Calculated properties

HSE06 on r2SCAN geometries run on amorphous 3:1:1 indium-gallium-zinc oxide, O atom (bonded to 3 In and 1 Zn; 2.77 Å from the defect) at an O vacancy holding two H (charge 0; as two H on metals; the missing O was bonded to 2 In and 2 Zn; nearest metals Zn at 1.9 Å, In at 2.2 Å, Zn at 2.5 Å, In at 2.5 Å and Zn at 3.0 Å) (remark: such values missed their lab check; a learned potential made the glass) finished: quadrupole coupling C_Q of ¹⁷O = 2.33 MHz
DFT-r2SCAN run on amorphous ternary oxide containing indium and zinc in a mole ratio of 1 to 1, O atom (bonded to 3 In and 2 Zn; 3.25 Å from the defect) at an O vacancy (charge 0; the missing O was bonded to 4 In; nearest metals In at 1.7 Å, In at 2.2 Å, In at 2.3 Å, In at 2.6 Å and Zn at 3.1 Å) (remark: such values missed their lab check; a learned potential made the glass; includes a lasting rearrangement of the glass; the sign means little, as η is near 1) finished: quadrupole coupling C_Q of ¹⁷O = 1.06 MHz, field-gradient asymmetry η = 0.96
HSE06 on r2SCAN geometries run on non-crystalline In2O3, O atom (bonded to 4 In; 3.35 Å from the defect) at an O vacancy (charge 0; the missing O was bonded to 3 In; nearest metals In at 1.7 Å, In at 2.0 Å, In at 2.6 Å, In at 3.8 Å and In at 3.8 Å) (remark: such values missed their lab check; a learned potential made the glass; it may ionize in a larger cell; the sign means little, as η is near 1) finished: quadrupole coupling C_Q of ¹⁷O = -1.63 MHz
HSE06 on r2SCAN geometries run on non-crystalline InGaZnO4, O atom (bonded to 1 In, 1 Ga and 1 Zn; 2.95 Å from the defect) at an O vacancy holding one H (charge -1; as H on metal; the missing O was bonded to 2 Ga and 1 Zn; nearest metals Ga at 1.9 Å, Zn at 2.1 Å, Ga at 2.7 Å, Ga at 3.1 Å and Zn at 3.4 Å) (remark: such values missed their lab check; a learned potential made the glass; it may ionize in a larger cell; metals trap two of the electrons, and in HSE06 such forms are almost never as stable as charge +1) finished: quadrupole coupling C_Q of ¹⁷O = 3.87 MHz
LAK on r2SCAN geometries run on amorphous In-Ga-Zn oxide (In:Ga:Zn = 1:1:4), O atom (bonded to 2 In and 2 Zn; 3.98 Å from the defect) at interstitial H (charge -1; as H on metal; nearest metals Ga at 1.6 Å, Zn at 2.6 Å, Zn at 2.9 Å, Zn at 3.0 Å and Zn at 3.0 Å) (remark: such values missed their lab check; a learned potential made the glass; usually not the lowest form at this charge) finished: quadrupole coupling C_Q of ¹⁷O = -3.50 MHz
DFT-r2SCAN run on amorphous In-Ga-Zn oxide (In:Ga:Zn = 2:2:1), O atom (bonded to 1 In and 2 Ga at 1.85 to 2.15 Å), defect-free, quenched sample 4 (remark: such values missed their lab check; a learned potential made the glass) finished: quadrupole coupling C_Q of ¹⁷O = 5.77 MHz, field-gradient asymmetry η = 0.60
DFT-r2SCAN run on amorphous ternary oxide containing gallium and zinc in a mole ratio of 2 to 1, O atom (bonded to 3 Ga and 1 Zn; 3.91 Å from the defect) at interstitial H (charge -1; as a hydroxyl; nearest metals Zn at 2.4 Å, Zn at 2.5 Å, Zn at 2.6 Å, Zn at 2.8 Å and Ga at 2.8 Å) (remark: such values missed their lab check; a learned potential made the glass; metals trap two of the electrons, and in HSE06 such forms are almost never as stable as charge +1; includes a lasting rearrangement of the glass) finished: quadrupole coupling C_Q of ¹⁷O = -3.38 MHz, field-gradient asymmetry η = 0.67
HSE06 on r2SCAN geometries run on amorphous 4:2:3 indium-gallium-zinc oxide, O atom (bonded to 2 In and 2 Ga; to 1 In and 2 Ga without the defect; 3.98 Å from the defect) at interstitial H (charge -1; as a hydroxyl; nearest metals In at 2.4 Å, In at 2.5 Å, Ga at 2.9 Å, Ga at 2.9 Å and In at 3.1 Å) (remark: such values missed their lab check; a learned potential made the glass; it may ionize in a larger cell; metals trap two of the electrons, and in HSE06 such forms are almost never as stable as charge +1; includes a lasting rearrangement of the glass) finished: quadrupole coupling C_Q of ¹⁷O = 2.72 MHz